Computed values

According to DFT-r2SCAN, the Si adatom on Si-terminated fluorite CoSi2(311) (non-reconstructed surface, lowest-γ termination) (remark: not checked against measurements; this ideal face wouldn't be stable in equilibrium) has a magnitude of the saddle's imaginary frequency (across [0-11]) of 2.7 THz. At the DFT-r2SCAN level, the silicon vacancy defect at the (101̄1)-oriented surface of Fe₂P-type Pd₂Si terminated by palladium atoms (non-reconstructed surface, lowest-γ termination) (remark: not checked against measurements; a lower path may exist; a lower form of the defect may exist; the crystal distorts easily, so it may depend on the cell) shows a magnitude of the saddle's imaginary frequency (along [010]) of 2.6 THz.